Simulation summary

1. gas-phase insertion Pt(CH3)3Cp + SiCl2 → Pt(SiCl2CH3)(CH3)2Cp: ωB97X-D3(BJ) Hirshfeld atomic charge q(Pt) in the product 0.40 e, Hirshfeld atomic charge q(Si) in the product 0.25 e